Simulation summary

| formula | symmetry | system | functional | remark | phonon frequency (below which 50% of the heat is carried) [THz] | phonon mean free path (below which 50% of the heat is carried) [nm] |
|---|---|---|---|---|---|---|
| wurtzite ZnO | P63mc | Ag on Zn's site, charge -1, no free-carrier scattering, 1e20 defects/cm³, 300 K, relaxation-time approximation | r2SCAN + T-matrix and Boltzmann transport | this method missed its lab check on dopants that give free carriers; the defect's scattering is probably a little low; rough, as an atom is too loosely held to be harmonic | 2.6 | 43 |
| beta-Si3N4 | P63/m | B on Si's site, neutral, 1 unpaired electron, 1e20 defects/cm³, 300 K, relaxation-time approximation | PBEsol (partly with r2SCAN force constants) + T-matrix and Boltzmann transport | the same calculation in r2SCAN missed its lab check; leaves out scattering by the defect's spin or reorientation; this method makes the pure crystal's conductivity far too high; sensitive to a small gap between the defect's levels | 4.1 | 250 |
| zinc-blende GaSb | #216 | Cu dopant on a Ga site (Cu_Ga), BTE-RTA, T = 300 K, q = -2, n_def = 1e20 cm⁻³, carrier-phonon scattering not included | PBEsol (partly with r2SCAN force constants) + T-matrix and Boltzmann transport | the same calculation in r2SCAN missed its lab check on dopants that give free carriers; the defect's scattering is probably a little low; the host's gap nearly or wholly closes in this functional | 1.1 | 400 |
| sphalerite ZnTe | - | H interstitial defect (H_i), BTE-RTA, T = 300 K, q = -1, n_def = 1e20 cm⁻³, carrier-phonon scattering not included | r2SCAN + T-matrix and Boltzmann transport | this method missed its lab check on dopants that give free carriers; the defect's scattering is probably a little low; rough, as an atom is too loosely held to be harmonic | 1.1 | 50 |
| 3C-SiC | - | Ti dopant on a C site (Ti_C), 1×10²⁰ defects per cm³ at 300 K, +1 charge state, spin 1/2, Ti relaxed to an interstitial-like position next to its vacated site, excluding scattering by free carriers, within the relaxation time approximation | PBEsol (partly with r2SCAN force constants) + T-matrix and Boltzmann transport | the same calculation in r2SCAN missed its lab check on dopants that give free carriers; the defect's scattering is probably a little low; leaves out scattering by the defect's spin or reorientation; may not be converged in the phonon mesh; from a small supercell, whose images affect the defect strongly; sensitive to a small gap between the defect's levels | 1.8 | 2800 |
| cubic BAs | F-43m | interstitial P, charge +1, no free-carrier scattering, 1e20 defects/cm³, 300 K, relaxation-time approximation | PBEsol (partly with r2SCAN force constants) + T-matrix and Boltzmann transport | the same calculation in r2SCAN missed its lab check on dopants that give free carriers; from a small supercell, whose images affect the defect strongly | 4.3 | 92 |